Computed values

PBEsol ΔSCF on r2SCAN+rVV10 geometries run on a-SiO2 with OH coverage of 4.1 nm⁻², Si atom (in C3H7Cl2Si; bonded to C and 2 Cl, and to O of the surface) of the adsorbed product of the step O-H* + Si(nPr)Cl3 → O-Si(nPr)Cl2* + HCl, coverage = 0.69/nm2 (remark: its lab check passed, but had no case like this; one small patch, and a learned potential made the glass; the surface is metastable, as it has a lower form; the product may have lower forms) finished: EB(Si 2p3/2) (adsorbate-free surface E_vac = 0, calibrated to one experimental line) = 108.28 eV, binding energy offset of the silicon 2p3/2 photoemission peak from the substrate's own peak = -0.31 eV
PBE0-D3(BJ)//ωB97X-D3(BJ) run on gas-phase reaction of Bi(OH) with a free electron to produce Bi and the OH⁻ anion (remark: not checked against measurements) finished: thermochemical threshold at 0 K = 1.12 eV
HSE06-D3(BJ)//r2SCAN+rVV10 run on (11-20) surface of α-AlF3, reaction AlH* + F* + SiH4(g) → AlH2* + SiH3F(g) at a top Al atom (originally bonded to 5 F), 1.39 nm² supercell (remark: not checked against measurements) finished: ligand uptake energy (negative = exothermic) = 1.11 eV
r2SCAN run on a-InGaZnO (In:Ga:Zn = 4:1:1), O atom (bonded to 4 In at 2.10 to 2.31 Å), quenched, defect-free, sample ID 1 (remark: such values missed their lab check; a learned potential made the glass) finished: ¹⁷O QCC (C_Q) = -2.15 MHz, η (EFG) = 0.55